Simulation summary

| Crystal | System | Functional | Remark | Result |
|---|---|---|---|---|
| non-crystalline HfO<sub>2</sub> with 6.7 surface OH groups per square nanometer | reaction O-H* + Hf(NEtMe)4 → O-Hf(NEtMe)3* + HNEtMe (Hf(NEtMe)4 = tetrakis(ethylmethylamido)hafnium) at a full inhibitor layer of (dimethylamino)trimethylsilane (bound by SiMe3(NMe2) + H* → SiC3H9* + C2H7N; 2.5 per nm²), less one molecule per cell,, 1.19 nm² supercell, gas pressure 10 Pa | transition-state theory on r²SCAN+rVV10 | not checked against measurements; crowded by its periodic images; one patch of a glass that a learned potential made; the top may be a constrained point on the way into the layer; with estimated vibrations | log10(r<sub>net</sub> / s⁻¹) per site at 150 °C, competing reactions neglected -1.0; log10(r<sub>net</sub> / s⁻¹) per site at 250 °C, competing reactions neglected -2.5; log10(r<sub>net</sub> / s⁻¹) per site at 350 °C, competing reactions neglected -3.5 |
| bare Ru(0001) | reaction HfCp(NMe2)3 → C11H22HfN3* + H* (by C-H scission; HfCp(NMe2)3 = (cyclopentadienyl)tris(dimethylamido)hafnium), 1.01 nm² cell, gas at 10 Pa | transition-state theory on r²SCAN+rVV10 | this method missed its lab check on sticking probabilities; crowded by its periodic images | log10(r<sub>net</sub> / s⁻¹) per site at 150 °C, competing reactions neglected 4.1; log10(r<sub>net</sub> / s⁻¹) per site at 250 °C, competing reactions neglected 4.1; log10(r<sub>net</sub> / s⁻¹) per site at 350 °C, competing reactions neglected 4.0; log10(r<sub>net</sub> / s⁻¹) per site at 450 °C, competing reactions neglected 4.0 |
| non-crystalline Al<sub>2</sub>O<sub>3</sub> with 7.2 surface OH groups per square nanometer | reaction O-[C4H12NSi]* + MoCl5 → O-MoCl4* + [C4H12NSi]Cl at a full inhibitor layer of bis(dimethylamino)dimethylsilane (bound by SiMe2(NMe2)2 + H* → SiC4H12N* + C2H7N; 1.8 per nm²), 1.11 nm² supercell, gas pressure 10 Pa | transition-state theory on optB88-vdW//r²SCAN+rVV10 | not checked against measurements; an unconfirmed saddle; one patch of a glass that a learned potential made; other bonds change too; the slab has a lower form; with estimated vibrations | log10(r<sub>net</sub> / s⁻¹) per site at 250 °C, competing reactions neglected -5.9; log10(r<sub>net</sub> / s⁻¹) per site at 400 °C, competing reactions neglected -5.1; log10(r<sub>net</sub> / s⁻¹) per site at 550 °C, competing reactions neglected -4.6 |
| clean Pt(111) | reaction HfCl4 → HfCl3* + Cl* at a full inhibitor layer of (dimethylamino)trimethylsilane (bound by SiMe3(NMe2) → SiC5H14N* + ½ H2; 1.8 per nm²), 1.67 nm² supercell, gas pressure 10 Pa | transition-state theory on optB88-vdW//r²SCAN+rVV10 | not checked against measurements; from a constrained structure, not a true saddle; the inhibitors move aside, over an unknown barrier; the product can fall back, so it assumes a further step that takes 1 s; the top may be a constrained point on the way into the layer; with estimated vibrations | log10(r<sub>net</sub> / s⁻¹) per site at 150 °C, competing reactions neglected -1.5; log10(r<sub>net</sub> / s⁻¹) per site at 250 °C, competing reactions neglected -3.6; log10(r<sub>net</sub> / s⁻¹) per site at 350 °C, competing reactions neglected -5.0 |
| clean Mo(110) | reaction [C4H9S]* + MoO2(acac)2 → acac* + [C4H9S]MoO2(acac) (MoO2(acac)2 = bis(acetylacetonato)dioxomolybdenum) at a full inhibitor layer of butanethiol (bound by BuSH → C4H9S* + ½ H2; 5.9 per nm²), less one molecule per cell,, 1.54 nm² supercell, gas pressure 10 Pa | transition-state theory on rev-vdW-DF2//r²SCAN+rVV10 | not checked against measurements; from a constrained structure, not a true saddle; the separated products may be too high; with estimated vibrations | log10(r<sub>net</sub> / s⁻¹) per site at 150 °C, competing reactions neglected -29.2; log10(r<sub>net</sub> / s⁻¹) per site at 250 °C, competing reactions neglected -24.6; log10(r<sub>net</sub> / s⁻¹) per site at 350 °C, competing reactions neglected -21.5 |
| non-crystalline SiO<sub>2</sub> with 4.1 surface OH groups per square nanometer | reaction [CH3O3S]* + Ru(EtCp)2 → EtCp* + [CH3O3S]Ru(EtCp) (Ru(EtCp)2 = bis(ethylcyclopentadienyl)ruthenium) at a full inhibitor layer of methanesulfonic acid (bound by MeSO3H + OH* → CH3SO3* + H2O; 3.4 per nm²), less one molecule per cell,, 1.45 nm² supercell, gas pressure 10 Pa | transition-state theory on ωB97M-V//r²SCAN+rVV10 | not checked against measurements; from a constrained structure, not a true saddle; one patch of a glass that a learned potential made; the constraint may raise the top; the slab has a lower form; with estimated vibrations | log10(r<sub>net</sub> / s⁻¹) per site at 150 °C, competing reactions neglected -40.3; log10(r<sub>net</sub> / s⁻¹) per site at 250 °C, competing reactions neglected -33.2; log10(r<sub>net</sub> / s⁻¹) per site at 350 °C, competing reactions neglected -28.4 |
| clean (100) surface of TiN | reaction HCOOH → O2CH* + H* (by O-H scission, with the H going to the surface's N), 1.16 nm² supercell, gas pressure 10 Pa | transition-state theory on rev-vdW-DF2//r²SCAN+rVV10 | this method missed its lab check on sticking probabilities; the product can fall back, so it assumes a further step that takes 1 s | log10(r<sub>net</sub> / s⁻¹) per site at 150 °C, competing reactions neglected 4.5; log10(r<sub>net</sub> / s⁻¹) per site at 250 °C, competing reactions neglected 1.6; log10(r<sub>net</sub> / s⁻¹) per site at 350 °C, competing reactions neglected -0.8; log10(r<sub>net</sub> / s⁻¹) per site at 450 °C, competing reactions neglected -2.5 |
| β-Si<sub>3</sub>N<sub>4</sub>(0001) with 6.0 OH/nm² and 6.0 NH/nm² | reaction MoF6 → MoF5* + F* (opening one of the surface's Si-N bonds), 1.50 nm² supercell, gas pressure 10 Pa | transition-state theory on r²SCAN+rVV10 | this method missed its lab check on sticking probabilities; a lower path may exist; includes a surface proton's move; other bonds change too; the product can fall back, so it assumes a further step that takes 1 s; the slab has a lower form; with estimated vibrations | log10(r<sub>net</sub> / s⁻¹) per site at 150 °C, competing reactions neglected -25.0; log10(r<sub>net</sub> / s⁻¹) per site at 250 °C, competing reactions neglected -20.5; log10(r<sub>net</sub> / s⁻¹) per site at 350 °C, competing reactions neglected -18.9; log10(r<sub>net</sub> / s⁻¹) per site at 450 °C, competing reactions neglected -18.1 |
| native oxide of tungsten, modeled as amorphous WO<sub>3</sub> with 4.1 OH per nm² | reaction RuO4 → RuO4 (which only trades O with the surface, and is left with no bond to it), 1.46 nm² supercell, gas pressure 10 Pa | transition-state theory on HSE06-D3(BJ)//r²SCAN+rVV10 | r2SCAN+rVV10 missed its lab check on sticking probabilities; a product has no bond to the surface, and might desorb; one patch of a glass that a learned potential made; the product can fall back, so it assumes a further step that takes 1 s; the saddle covers only part of the step; the saddle may be that of another motion | log10(r<sub>net</sub> / s⁻¹) per site at 150 °C, competing reactions neglected -9.1; log10(r<sub>net</sub> / s⁻¹) per site at 250 °C, competing reactions neglected -7.4; log10(r<sub>net</sub> / s⁻¹) per site at 350 °C, competing reactions neglected -7.4; log10(r<sub>net</sub> / s⁻¹) per site at 450 °C, competing reactions neglected -7.9 |
| bare W(110) | reaction [C2H6N]* + HfI4 → I* + [C2H6N]HfI3 at a full inhibitor layer of bis(dimethylamino)dimethylsilane (bound by SiMe2(NMe2)2 → SiC4H12N* + C2H6N*; 1.3 per nm²), 1.48 nm² cell, gas at 10 Pa | transition-state theory on rev-vdW-DF2//r²SCAN+rVV10 | not checked against measurements; an unconfirmed saddle; with estimated vibrations | log10(r<sub>net</sub> / s⁻¹) per site at 150 °C, competing reactions neglected -5.8; log10(r<sub>net</sub> / s⁻¹) per site at 250 °C, competing reactions neglected -4.9; log10(r<sub>net</sub> / s⁻¹) per site at 350 °C, competing reactions neglected -4.3 |
| Cl/Si(100)-(2×1) at one Cl per dimer atom | reaction Cl* + SiH3Cl → H* + SiH2Cl2, 1.18 nm² supercell, gas pressure 10 Pa | transition-state theory on rev-vdW-DF2//r²SCAN+rVV10 | this method missed its lab check on sticking probabilities | log10(r<sub>net</sub> / s⁻¹) per site at 150 °C, competing reactions neglected -14.7; log10(r<sub>net</sub> / s⁻¹) per site at 250 °C, competing reactions neglected -11.8; log10(r<sub>net</sub> / s⁻¹) per site at 350 °C, competing reactions neglected -9.8; log10(r<sub>net</sub> / s⁻¹) per site at 450 °C, competing reactions neglected -8.3 |
| non-crystalline Ta<sub>2</sub>O<sub>5</sub> with 4.7 surface OH groups per square nanometer | reaction [C4H9S]* + HfCl4 → Cl* + [C4H9S]HfCl3 at a full inhibitor layer of butanethiol (bound by BuSH + OH* → C4H9S* + H2O; 3.1 per nm²), 1.27 nm² supercell, gas pressure 10 Pa | transition-state theory on r²SCAN+rVV10 | not checked against measurements; a lower path may exist; from a constrained structure, not a true saddle; in the adsorbed product the ligand only bridges to the surface; one patch of a glass that a learned potential made; the product can fall back, so it assumes a further step that takes 1 s; the products lie above the transition state; the slab has a lower form; the top may be a constrained point on the way into the layer; with estimated vibrations | log10(r<sub>net</sub> / s⁻¹) per site at 150 °C, competing reactions neglected -7.2; log10(r<sub>net</sub> / s⁻¹) per site at 250 °C, competing reactions neglected -2.4; log10(r<sub>net</sub> / s⁻¹) per site at 350 °C, competing reactions neglected 0.2 |
| clean Cu(111) | reaction HfCl4 → HfCl3* + Cl* at a full inhibitor layer of butyl(dimethylamino)dimethylsilane (bound by SiMe2(nBu)(NMe2) → SiC8H20N* + ½ H2; 1.3 per nm²), less one molecule per cell,, 1.48 nm² supercell, gas pressure 10 Pa | transition-state theory on rev-vdW-DF2//r²SCAN+rVV10 | not checked against measurements; the product can fall back, so it assumes a further step that takes 1 s; with estimated vibrations | log10(r<sub>net</sub> / s⁻¹) per site at 150 °C, competing reactions neglected -1.2; log10(r<sub>net</sub> / s⁻¹) per site at 250 °C, competing reactions neglected -3.2; log10(r<sub>net</sub> / s⁻¹) per site at 350 °C, competing reactions neglected -4.6 |
| hydroxylated m-ZrO<sub>2</sub>(-111), bridging OH coverage 4.5 nm⁻² | reaction [C4H8O]H* + Hf(NMe2)4 → [C4H8O]Hf(NMe2)3* + HNMe2 (Hf(NMe2)4 = tetrakis(dimethylamido)hafnium) at a full inhibitor layer of butanal (bound by butanal + H* → C4H9O*; 3.0 per nm²), less one molecule per cell,, 1.33 nm² supercell, gas pressure 10 Pa | transition-state theory on rev-vdW-DF2//r²SCAN+rVV10 | not checked against measurements; an unconfirmed saddle; the separated products may be too high; with estimated vibrations | log10(r<sub>net</sub> / s⁻¹) per site at 150 °C, competing reactions neglected -1.7; log10(r<sub>net</sub> / s⁻¹) per site at 250 °C, competing reactions neglected -2.9; log10(r<sub>net</sub> / s⁻¹) per site at 350 °C, competing reactions neglected -3.8 |